Computed values

Formula, Space group, Functional, Remark, Enthalpy of formation [eV/atom], experiment
Cs₂SO₃, "P3̄m1, #164", DFT (PBEsol), -, -1.81, "Cs2SO3 (phase not stated): formation enthalpy -1134.7 kJ/mol (single crystal, 298 K)"
Ca₂AgIn, "Fm3̄m, #225", HSE06 hybrid DFT, doubtful: it includes the strain energy of another functional's geometry, -0.35, -
Y₂Ir₃Ga, "P6₃/mmc, #194", r2SCAN meta-GGA, -, -0.91, -
Hf₆InGaN, "F4̄3m, #216", DFT-LDA, -, -0.70, -
MoCoGe, "Pnma, #62", r2SCAN+rVV10, -, -0.08, -
ZrGeO₄ (zirconium orthogermanate), "I4₁/a, #88", HSE06 hybrid DFT, -, -2.72, -
CdIn₄As₄Se, "R3m, #160", HSE06 hybrid DFT, -, -0.43, -
Rh₃Sn, "P6₃/mmc, #194", r2SCAN meta-GGA, -, -0.27, -
Cu3Au-type MnPd₃, -, HSE06 hybrid DFT, doubtful: it includes the strain energy of another functional's geometry, -0.50, -
Zr4CN, I41md, r2SCAN meta-GGA, -, -1.07, -
V₂Ru, "P3̄m1, #164", DFT (PBEsol), -, -0.31, -
Co₄Pt₂Cu, "R3̄m, #166", DFT (PBEsol), -, 0.08, -
SrAsO₃, "C2/m, #12", HSE06 hybrid DFT, -, -1.93, -
InGaAl₃As₅, "Cm, #8", r2SCAN-L, doubtful: it includes the strain energy of another functional's geometry, -0.51, -
Fe₃Pt₅Co₂, "P2/m, #10", DFT (PBEsol), -, -0.16, -
TaNbPt4Al10, Cmmm, MS0, -, -0.69, -
YMn3Al2Ga2O12, C2/m, r2SCAN meta-GGA, not the ground state, -2.61, -
LaNiAgSi₂, "P4/nmm, #129", r2SCAN+rVV10, -, -0.66, -
In₂GaP₂As, "I4̄m2, #119", PBEsol+D3(BJ), doubtful: it includes the strain energy of another functional's geometry, -0.18, -
ScPdCu₂Ni₂, "Imm2, #44", r2SCAN meta-GGA, -, -0.37, -
MgZn₃Se₃Te, "P3m1, #156", PET-OMAD-S (machine-learned potential), -, -0.72, -
ordered SnTe₀.₂₅S₁.₇₅, "P3m1, #156", DFT-LDA, doubtful: it includes the strain energy of another functional's geometry, -0.45, -
La₅Lu₃Si₈O₂₈, "P1, #1", DFT (PBEsol), -, -3.22, -
Nb₄Pt, "C2/m, #12", DFT (PBEsol), -, -0.25, -